Q: What does HSE06 on r²SCAN geometries give for an O atom (bonded to 1 In, 1 Ga and 1 Zn; 2.78 Å from the defect) at interstitial H (charge -1; as a hydroxyl; nearest metals Ga at 2.2 Å, Ga at 2.5 Å, Ga at 2.7 Å, Zn at 2.8 Å and In at 3.0 Å) in a-InGaZnO4 (remark: such values missed their lab check; a learned potential made the glass; metals trap two of the electrons, and in HSE06 such forms are almost never as stable as charge +1; includes a lasting rearrangement of the glass; the sign means little, as η is near 1)?
A: The ¹⁷O quadrupolar coupling constant C_Q is -4.15 MHz.